LaNiSi (I41md), (110) surface, no spin by r²SCAN+rVV10 -> surface formation energy 1.40 J/m^2
(01-15)-oriented Hf4CP surface (No. 160) by r2SCAN -> surface formation energy 1.89 J/m^2
(111)-oriented Pd3TlH surface (No. 221) by r²SCAN+rVV10 -> surface formation energy 1.35 J/m^2
BaNi4Ge (Cmmm), (010) surface, no spin by r2SCAN -> surface formation energy 1.02 J/m^2